Calculated properties

Formula & Case & Functional & Height of Hf relative to the top atomic plane of the clean surface [Å] & Hf off-centering distance [Å] & d_min(Hf–Si) [Å] & d_min(Hf–Ti) [Å] & q_Bader(Hf) [e] & Maximal displacement magnitude among host atoms [Å] \\
\hline
Hf in place of one Ti atom in the top plane of the Si/Ti-terminated C54-TiSi2(131) surface & axes a < b < c & rev-vdW-DF2 & 0.09 & 0.14 & 2.63 & 3.18 & 1.18 & 0.09 \\